Calculations on Zr3Nb2Ge3B [Cmcm] with DFT-r2SCAN yield a net magnetization of 0.0 μB per atom. With r2SCAN+rVV10, we obtain for Hg2In2Li [I4/mmm] a net magnetization of 0.0 μB per atom. With DFT-r2SCAN, we obtain for F2Zn [I41/amd] a net magnetization of 0.0 μB per atom. Calculations on Mg2Be2As3 [R-3m] with DFT-r2SCAN yield a net magnetization of 0.0 μB per atom. Calculations on H2Li3P [P4mm] with r2SCAN+rVV10 yield a net magnetization of 0.0 μB per atom. With r2SCAN+rVV10, we obtain for Bi2Se3 [Immm] a net magnetization of 0.0 μB per atom. With DFT-r2SCAN, we obtain for Cl2NaO5Os2 [Amm2] a net magnetization of 0.0 μB per atom. With DFT-r2SCAN, we obtain for gamma-GeMg2O4 a net magnetization of 0.0 μB per atom. With DFT-r2SCAN, we obtain for ThB2P2O10 [Cc] a net magnetization of 0.0 μB per atom. Calculations on FLiO5V2 [Cm] with r2SCAN+rVV10 yield a net magnetization of 0.0 μB per atom. Calculations on Ba4Cu7Ge3P13 [R3c] with DFT-r2SCAN yield a net magnetization of 0.0 μB per atom. Calculations on AgNa2P [Cmcm] with DFT-r2SCAN yield a net magnetization of 0.0 μB per atom. Calculations on RbKPdO2 [Imm2] with DFT-r2SCAN yield a net magnetization of 0.0 μB per atom. With DFT-r2SCAN, we obtain for Ruddlesden-Popper Ba2O4Sn [I4/mmm] a net magnetization of 0.0 μB per atom. With r2SCANh, we obtain for As2K2O6Zr [R-3m] a net magnetization of 0.0 μB per atom. Calculations on As9Ge4Mg2Zn3 [C2] with DFT-r2SCAN yield a net magnetization of 0.0 μB per atom. Calculations on InLiSn4 [P4/mmm] with DFT-r2SCAN yield a net magnetization of 0.0 μB per atom. With DFT-r2SCAN, we obtain for TcIr2 [P2/m] a net magnetization of 0.0 μB per atom. Calculations on BrCuHgS [Pmma] with r2SCAN+D4 yield a net magnetization of 0.0 μB per atom. Calculations on HfTa2Te2 [I4mm] with r2SCAN+rVV10 yield a net magnetization of 0.0 μB per atom. With r2SCAN+D4, we obtain for CuHS [P-3m1] a net magnetization of 0.0 μB per atom. With DFT-HSE06, we obtain for As2CaInNa [Cmc21] a net magnetization of 0.0 μB per atom. With DFT-r2SCAN, we obtain for Bi4O12Ti3 [I4/mmm] a net magnetization of 0.0 μB per atom. With DFT-r2SCAN, we obtain for HfTaTi4 [P6/mmm] a net magnetization of 0.0 μB per atom. Calculations on Au3Si3P5 [Cm] with r2SCAN+rVV10 yield a net magnetization of 0.0 μB per atom. Calculations on CuSbSr [P63/mmc] with r2SCAN+rVV10 yield a net magnetization of 0.0 μB per atom. Calculations on Cd2Cl3 [C2/m] with r2SCAN+rVV10 yield a net magnetization of 0.0 μB per atom. With DFT-r2SCAN, we obtain for CaPtH2 [P4/mmm] a net magnetization of 0.0 μB per atom. With r2SCAN+rVV10, we obtain for BrGe2La2 [I41/amd] a net magnetization of 0.0 μB per atom. Calculations on ClFO3 [R3m] with r2SCAN+rVV10 yield a net magnetization of 0.0 μB per atom. Calculations on KNbSe2 [P63/mmc] with DFT-r2SCAN yield a net magnetization of 0.0 μB per atom. Calculations on Al2B4Mg [Immm] with DFT-PBEsol yield a net magnetization of 0.0 μB per atom.